Simulation summary

[hybrid DFT (HSE06)] monoclinic Bi1 Lu1 O4 (P2₁/c), -0.5% uniaxial strain parallel to [001]: cell parameter a = 7.705 angstrom, lattice parameter b = 5.380 angstrom, cell parameter along the c axis = 7.626 angstrom, density ρ = 9.484 g cm⁻³, average nearest-neighbor distance = 2.085 angstrom, d_min(Bi–first shell) = 2.036 angstrom
[DFT (r2SCAN)] orthorhombic Hf1 O8 Ti2 V1 (C222), under biaxial strain of +0.8% in the (100) plane: cell parameter a = 5.375 angstrom, lattice parameter b = 9.778 angstrom, cell parameter along the c axis = 5.471 angstrom, density ρ = 5.234 g cm⁻³, average nearest-neighbor distance = 1.949 angstrom, d_min(V–first shell) = 1.917 angstrom